Computed values

DFT (PBEsol) run on In6Si5 in R-3c finished: arithmetic mean of the Voigt and Reuss shear moduli = 33.61 GPa, E_VRH = 85.37 GPa, stiffness matrix element C11 = 103.1 GPa, stiffness matrix element C12 = 39.24 GPa, stiffness matrix element C13 = 38.05 GPa, stiffness matrix element C33 = 121.0 GPa
optPBE-vdW run on Mg2SrH6 in P-31m finished: arithmetic mean of the Voigt and Reuss shear moduli = 22.70 GPa, E_VRH = 56.86 GPa, stiffness matrix element C11 = 78.26 GPa, stiffness matrix element C12 = 23.59 GPa, stiffness matrix element C13 = 21.47 GPa